DFT results

crystal	symmetry	case	theory	remark	Seebeck coefficient at 300 K (doping 1e+18 per cm³) [μV/K]	Seebeck coefficient at 300 K (doping 1e+19 per cm³) [μV/K]	Seebeck coefficient at 300 K (doping 1e+20 per cm³) [μV/K]	Seebeck coefficient at 300 K (doping 1e+21 per cm³) [μV/K]
rhombohedral Ta2Ru3Sn2	R3m, No. 160	p-type transport	r2SCAN+SOC	The undoped crystal's own electrons and holes change the coefficient by 10 μV/K or more up to 10¹⁹ per cm³ at 600 K and up to 10¹⁹ at 900 K, and the second set's often at heavier doping and lower temperature too. Those values hang on the gap, and on giving electrons and holes the same relaxation time. HSE06 gives these bands a gap of 0.84 eV	511	322	171	51